First-principles data

| Crystal | Space group | Theory | Result |
|---|---|---|---|
| In₅LaRh | P4/mmm, tetragonal | r2SCAN | ρ 8.01 g/cc; energy relative to competing phases -15 meV per atom; cohesive energy of the solid 3.63 eV/atom; electronic density of states at the Fermi level N(EF) 0.33 per eV per atom |
| CeGe₄Mn₂O₁₂ | P4/nbm, tetragonal | r2SCAN | ρ 5.13 g/cc; energy relative to competing phases -2 meV per atom; cohesive energy of the solid 5.32 eV/atom; electronic density of states at the Fermi level N(EF) 0.37 per eV per atom |
| NbRh | Pmma, orthorhombic | r2SCAN | ρ 10.34 g/cc; energy relative to competing phases 25 meV per atom; cohesive energy of the solid 6.36 eV/atom; electronic density of states at the Fermi level N(EF) 0.93 per eV per atom |
| C₁₂Rh₅Y₈ | C2/m, monoclinic | r2SCAN | ρ 6.22 g/cc; energy relative to competing phases -3 meV per atom; cohesive energy of the solid 6.57 eV/atom; electronic density of states at the Fermi level N(EF) 0.20 per eV per atom |
| pyroxene CaCoGe₂O₆ | - | r2SCAN+U | ρ 4.72 g/cc; energy relative to competing phases -1 meV per atom |
| FeNb₄₈Si₁₅ | P1, triclinic | r2SCAN | ρ 7.53 g/cc; energy relative to competing phases 24 meV per atom; cohesive energy of the solid 6.43 eV/atom; electronic density of states at the Fermi level N(EF) 0.63 per eV per atom |
| BiLa₁₂O₄₈Y₁₁ | Cm, monoclinic | r2SCAN | ρ 5.88 g/cc; energy relative to competing phases 42 meV per atom; cohesive energy of the solid 6.27 eV/atom |
| Ba3PdAs2 | Pnma | r2SCAN | ρ 5.77 g/cc; energy relative to competing phases 2 meV per atom; cohesive energy of the solid 3.84 eV/atom |
| COTi₄ | I4̄m2, tetragonal | r2SCAN | ρ 4.72 g/cc; energy relative to competing phases 37 meV per atom; cohesive energy of the solid 6.22 eV/atom; electronic density of states at the Fermi level N(EF) 0.46 per eV per atom |
| As₃Se₄ | C2/m, monoclinic | r2SCAN+rVV10 | ρ 5.54 g/cc; energy relative to competing phases 123 meV per atom; cohesive energy of the solid 2.86 eV/atom; electronic density of states at the Fermi level N(EF) 0.23 per eV per atom |
| half-Heusler MnPdSb | - | r2SCAN | ρ 7.87 g/cc; energy relative to competing phases -70 meV per atom; cohesive energy of the solid 3.77 eV/atom; electronic density of states at the Fermi level N(EF) 0.30 per eV per atom |
| Pr₂Rh₅Sn₄ | Fmmm, orthorhombic | r2SCAN | ρ 9.00 g/cc; energy relative to competing phases 77 meV per atom; electronic density of states at the Fermi level N(EF) 0.41 per eV per atom |